{"compound": "gas-phase dissociative electron attachment e⁻ + ZnMe(NC4H8) → Zn(NC4H8)⁻ + CH3", "system": "ligand: pyrrolidino", "method": "B2GP-PLYP-D3(BJ)//ωB97X-D3(BJ)", "remark": "not checked against measurements", "minimum energy thermochemically required for the reaction at 0 K [eV]": 1.79}
{"compound": "gas-phase dissociative electron attachment e⁻ + tmeda → CH3NCH2CH2N(CH3)2 + CH3⁻", "system": "parent molecule: tetramethylethylenediamine", "method": "PBE0-D3(BJ)//ωB97X-D3(BJ)", "remark": "not checked against measurements", "minimum energy thermochemically required for the reaction at 0 K [eV]": 3.20}
{"compound": "adlayer of atomic C on Ru/Si-terminated CsCl-type RuSi(110)", "system": "simulation cell of 0.97 nm² in the surface plane", "method": "rev-vdW-DF2", "remark": "the surface itself rearranges; lies above a mixture of thinner and denser layers in rev-vdW-DF2", "Φ(θ = 12.3 nm⁻²) [eV]": 4.98, "average Bader charge per adsorbate at a coverage of 12.3 nm⁻² [e]": -1.70}
{"compound": "methylated amorphous SiO2 with 2.8 Si-CH3/nm² and 1.4 OH/nm² (model of SiOCH)", "system": "reaction O-H* + Ru(tmm)(CO)3 → O-Ru(CO)3(tmm·H)* (Ru(tmm)(CO)3 = tricarbonyl(trimethylenemethane)ruthenium) at a full inhibitor layer of pivalic acid (bound by tBuCOOH + OH* → C5H9O2* + H2O; 0.7 per nm²), 1.45 nm² surface unit cell, gas-phase pressure of 10 Pa", "method": "transition-state theory on ωB97M-V//r²SCAN+rVV10", "remark": "not checked against measurements; one patch of a glass that a learned potential made; the slab may have a lower form; with estimated vibrations", "Arrhenius Ea of the reaction from the adsorbed state at 250 °C [eV]": 1.63, "common logarithm of the forward reaction rate coefficient (per second, from the adsorbed state) at 250 °C": -2.6, "log10 of the back-reaction rate constant in s⁻¹ at 250 °C": 1.1, "log10(forward TOF / s⁻¹) at 250 °C, without the back reaction": -11.5}
{"compound": "CuAl", "space_group": "C2/m", "system": "Ru on Al's site, the 2d Al site, cell with β = 125°", "method": "PBEsol + defect scattering theory", "remark": "not checked against measurements", "average residual resistivity per at.% over crystal directions, dilute limit [μΩ cm per at.%]": 23.0}
{"compound": "wurtzite ZnO", "space_group": "P63mc", "system": "Ru on Zn's site, charge +1, spin 5/2, about C3v symmetry, nucleus: Ru with 4 O at 2.04 to 2.05 Å, part of the defect and with the most spin", "method": "PBEsol on HSE06 geometries", "remark": "not checked against measurements", "¹⁰¹Ru nuclear quadrupole coupling constant e²qQ/h [MHz]": 14.1}
{"compound": "gas-phase reaction e + SO2Cl2 → SO2Cl + Cl⁺ + 2e", "method": "ωB97M-V//ωB97X-D3(BJ)", "remark": "not checked against measurements", "minimum energy thermochemically required for the reaction at 0 K [eV]": 15.55}
{"compound": "isolated neutral Ar–Ag atom pair", "system": "lowest state identified, spin-unrestricted SCF", "method": "scalar-relativistic r²SCAN", "twice the total spin projection (2S_z) at 0.25 Å": 1, "twice the total spin projection (2S_z) at 0.3 Å": 1, "twice the total spin projection (2S_z) at 0.35 Å": 3, "twice the total spin projection (2S_z) at 0.4 Å": 1, "twice the total spin projection (2S_z) at 0.45 Å": 1, "twice the total spin projection (2S_z) at 0.5 Å": 1}
{"compound": "gas-phase dissociative electron attachment e⁻ + Se(iPr)Cl → Se(iPr)⁻ + Cl", "method": "B2GP-PLYP-D3(BJ)//ωB97X-D3(BJ)", "remark": "not checked against measurements", "minimum energy thermochemically required for the reaction at 0 K [eV]": 0.83}
{"compound": "Mg and Ti co-doped wurtzite GaN (25% and 25% of cation sites, respectively)", "system": "zero stress, single Ga24Mg12Ti12N48 SQS, homogeneous polarization switching via the nonpolar h-BN-like phase", "method": "DFT-LDA", "remark": "the same calculation in r2SCAN+rVV10 missed its lab check; real films switch at far lower fields", "intrinsic coercive field from max. dE/dP along the path, forward switching [MV/cm]": 15.2, "backward intrinsic coercive field (maximum-slope estimate from the switching path) [MV/cm]": 13.3}
{"compound": "bare (110) face of tungsten", "system": "reaction MoOCl4 → MoOCl3* + Cl* at a full inhibitor layer of aniline (bound by aniline → C6H6N* + ½ H2; 2.0 per nm²), less one molecule per cell,, 1.48 nm² surface unit cell, gas-phase pressure of 10 Pa", "method": "transition-state theory on r²SCAN+rVV10", "remark": "not checked against measurements; with estimated vibrations", "log10 of the forward prefactor in s⁻¹ at 400 °C, with the adsorbed state as the initial state": 13.2, "common logarithm of the forward reaction rate coefficient (per second, from the adsorbed state) at 400 °C": 11.0}
{"compound": "H atom elimination from SnH2(OH)2 upon gas-phase electron capture to leave the SnH(OH)2⁻ anion", "method": "ωB97M-V//ωB97X-D3(BJ)", "remark": "not checked against measurements", "minimum energy thermochemically required for the reaction at 0 K [eV]": 0.69}
{"compound": "pristine (100) surface of TiN", "system": "reaction Ru(tmm)(CO)3 → Ru(tmm)(CO)2* + CO* (Ru(tmm)(CO)3 = tricarbonyl(trimethylenemethane)ruthenium) at a full inhibitor layer of pivalic acid (bound by tBuCOOH → C5H9O2* + ½ H2; 3.9 per nm²), lateral cell area: 1.78 nm²", "method": "r²SCAN+rVV10", "remark": "not checked against measurements; from a constrained structure, not a true saddle; its electronic state is in doubt; the reference layer relaxed to a lower form", "reaction barrier from the adsorbed state [eV]": 5.83}
{"compound": "aqueous-phase reaction H2O + Si(CH3)3(OSi(OH)3) → Si(OH)(CH3)3 + Si(OH)4", "system": "1 mol dm⁻³ in pure water, undissociated forms, no explicit solvent", "method": "PBE0-D3(BJ)/SMD//B3LYP-D4", "remark": "checked against only a few measurements", "reaction Gibbs energy ΔrG at 25 °C [kJ mol⁻¹]": 6.3}
{"compound": "TS2 for H3PO4-assisted Si–O hydrolysis of SiF3-OSi(OH)2F (SiO2 cluster model) in water", "system": "3 further explicit waters, etchant at 1 mol/L, associative path; at this point: H transfer", "method": "B3LYP-D4/C-PCM", "silicon–oxygen separation along the bond to the leaving group [angstrom]": 1.651, "modulus of the imaginary frequency ωi [cm^-1]": 527}
{"compound": "cyclo[C(CH2CH3)(SiI3)CHCHCHCH]* decomposition to adsorbed ethylcyclopentadienyl and SiI3* over Si-terminated CoSi2(111)", "method": "RPBE//rev-vdW-DF2", "apparent activation energy relative to the gas-phase reactant [eV]": 1.71}
{"compound": "gallium antimonide-I", "system": "interstitial hydrogen", "method": "r²SCAN+rVV10", "nearest-neighbour distance dNN of H (neighbour: Sb), charge +1 [angstrom]": 1.74, "nearest-neighbour distance dNN of H (neighbour: Ga), charge -1 [angstrom]": 1.63}
{"compound": "silicon", "space_group": "Fd-3m, cubic", "system": "C interstitial at the 30° Shockley partial dislocation, Burgers vector 1/6⟨112⟩, line along ⟨110⟩, glide plane (111), core structure: glide set, with its core atoms paired along the line, one defect per 15.4 Å of line", "method": "r2SCAN meta-GGA", "remark": "this method missed its lab check", "binding energy to the dislocation (positive = attractive) at a Fermi level 0.14 eV above the VBM [eV]": 1.55, "binding energy to the dislocation (positive = attractive) at a Fermi level 0.73 eV above the VBM [eV]": 1.51}
{"compound": "gas-phase reaction Mo(OtBu)5 → Mo(OtBu)4 + OtBu", "method": "a collision-limit estimate on PBE0-D3(BJ)", "remark": "not checked against measurements; a ground state's spin is unsure", "upper-bound log10 k(p→∞) at 200 °C, with k in s⁻¹": -8.6, "upper-bound log10 k(p→∞) at 300 °C, with k in s⁻¹": -3.5, "upper-bound log10 k(p→∞) at 400 °C, with k in s⁻¹": 0.0}
{"compound": "intermediate 2 of SiF3-NHSiH3 + H2O (Si–N scission, NH3-assisted, aqueous, silicon nitride cluster model)", "system": "3 further explicit waters, etchant at 1 mol/L, associative path; at this point: adduct", "method": "B3LYP-D4/C-PCM", "silicon–nitrogen separation along the bond to the leaving group [angstrom]": 1.736, "length of the new Si-O bond [angstrom]": 1.679, "angle between the newly bound group and the leaving group at the reaction center [°]": 125}
{"compound": "amorphous In-Ga-Zn oxide (In:Ga:Zn = 2:1:1)", "system": "O atom (neighbours Ga at 1.83 Å (which has 4 O), Zn at 1.92 Å (4 O), In at 2.17 Å (5 O), In at 2.63 Å (6 O); 2.9 Å from the defect) at an O vacancy (charge +2; the missing O was bonded to 2 In and 1 Ga; nearest metals In at 2.3 Å, Ga at 2.4 Å, In at 2.4 Å, In at 2.7 Å and Ga at 3.5 Å)", "method": "HSE06 ΔSCF on r²SCAN geometries", "remark": "not checked against measurements; a learned potential made the glass; includes a lasting rearrangement of the glass; without the cell's charged background, about 0.2 eV higher per unit of positive charge", "O 1s chemical shift in binding energy, referenced to the average of all O sites in the defect-free film [eV]": 0.54}
{"compound": "product complex of the gas-phase oxygen transfer Ir(EtCp) + N2O → IrO(EtCp) + N2", "system": "S = 1", "method": "ωB97X-D3(BJ)", "ΔS with respect to the free reactants at 298 K and 1 bar [J/(mol K)]": -155.4, "Ir···N separation in the shorter of the additional bonds joining the reactants [angstrom]": 1.98, "Mayer bond order of the shorter additional Ir-N bond between the two reactants": 0.67, "r(Ir-N) for the longer additional inter-reactant bond [angstrom]": 3.08, "MBO(Ir–N) for the longer additional inter-reactant bond": 0.13, "overall charge on the first reactant's atoms by Hirshfeld (stockholder) partitioning [e]": 0.23}
{"compound": "zinc-blende SiGe", "system": "interstitial carbon, ordered alloy, ground-state structure in each charge state", "method": "HSE06 hybrid DFT", "remark": "not checked against measurements", "lowest principal value of the force dipole tensor at defect charge q = 0 (positive when it dilates the crystal) [eV]": -5.1, "second-largest principal component of the elastic dipole tensor for charge state 0 (positive if the defect expands the lattice) [eV]": 4.9, "highest principal component of the elastic dipole tensor, P_max (charge state 0, positive for expansion of the host) [eV]": 15.0}
{"compound": "a-In–Ga–Zn–O with cation ratio In:Ga:Zn = 1:3:2", "system": "O atom (neighbours Ga at 1.84 Å (which has 3 O), Ga at 1.92 Å (5 O), Zn at 2.12 Å (4 O), In at 2.58 Å (6 O); 3.24 Å from the defect) at an O vacancy (charge +1; the missing O was bonded to 2 Ga and 1 Zn; nearest metals Ga at 1.9 Å, Ga at 1.9 Å, Zn at 2.8 Å, Ga at 3.2 Å and Ga at 3.3 Å)", "method": "HSE06 on r²SCAN geometries", "remark": "not checked against measurements; a learned potential made the glass; this form is never the stable one in HSE06", "¹⁷O isotropic hfcc [MHz]": -22.2, "principal value of A(¹⁷O) with the smallest magnitude [MHz]": -5.4, "¹⁷O hyperfine coupling Ayy (intermediate-magnitude principal value) [MHz]": -5.6, "principal ¹⁷O hyperfine coupling constant of largest magnitude [MHz]": -55.7}